DFT results

We ran r2SCAN+rVV10 on IrSeI in P63mc and found that its theoretical band gap is 0.63 eV.
We ran HSE on hexagonal NaSrRe<sub>3</sub>O<sub>12</sub> in P6<sub>3</sub>/m and found that its volume is 17.8 Å³ per atom.
Experimentally, K2PdBr4 (P4/mmm) has a density of 3.559 g/cm³. When tetragonal K<sub>2</sub>PdBr<sub>4</sub> in I4/mmm is calculated with r2SCAN+rVV10, the density is 3.90 g/cm³, the cohesive energy is 3.04 eV/atom and the states at Fermi level is 0.191 per eV per atom.
When orthorhombic YZrO<sub>2</sub>N in Pnma is calculated with HSE, the theoretical band gap is 3.21 eV.
When triclinic Na<sub>2</sub>NiAlO<sub>4</sub> in P-1 is calculated with r2SCAN+U, the density is 4.23 g/cm³ and the energy above competing phases is 13 meV/atom.
Experimentally, SrSO4 (celestite, Pnma) has a formation enthalpy of -1453.2 kJ/mol (298 K). We ran r²SCAN on orthorhombic SrSO<sub>4</sub> in Cmcm and found that its formation energy is -2.42 eV per atom.
When orthorhombic Na<sub>3</sub>Al<sub>2</sub>Sn<sub>2</sub>Bi in Cmc2<sub>1</sub> is calculated with r2SCAN+rVV10, the density is 4.39 g/cm³, the energy above competing phases is 95 meV/atom, the cohesive energy is 2.71 eV/atom and the states at Fermi level is 0.236 per eV per atom.
We ran r2SCAN+U on monoclinic CsRbFe<sub>2</sub>O<sub>4</sub> in P2<sub>1</sub> and found that its volume is 17.8 Å³ per atom.
We ran r2SCAN+rVV10, Reuss's bound at 300 K on monoclinic Ba(OH)<sub>2</sub>·H<sub>2</sub>O in Cm and found that its Reuss bulk modulus at 300 K by r2SCAN is 41.7 GPa.
When trigonal Mn<sub>2</sub>Ru(CN)<sub>6</sub> in P-31m is calculated with r²SCAN, the largest atomic moment is 4.23 μB, the magnetisation is 0.00 T and the lead of parallel spins over the best other order is -11 meV per magnetic atom.
We ran GGA-PBEsol on RbNaBe2F6 in C2/c and found that its net magnetic moment is 0.00 μB per atom.
We ran r²SCAN on tetragonal NbOsIr<sub>2</sub> in P4/mmm and found that its volume is 14.8 Å³ per atom.